Simulation summary

| Formula | System | Functional | Remark | d_Ru-O [angstrom] | Length of the shortest ruthenium–ruthenium bond [angstrom] | Length of the longest ruthenium–ruthenium bond [angstrom] | Length of the Ru-W bond to the adsorbed species [angstrom] |
|---|---|---|---|---|---|---|---|
| (0001) face of ruthenium with 25% of its hcp hollows filled by oxygen in a 2×2 superstructure | surface Ru atom (bonded to O and 9 Ru, and to W of the adsorbate; 1.2 Å below the adsorbate-free surface's top heavy atom) beside reacted WOCl4 (split into Cl3OW (on O and Ru) and Cl (on Ru)), coverage 0.99 per nm² | r²SCAN+rVV10 | other products may be lower | 2.01 | 2.55 | 2.88 | 2.49 |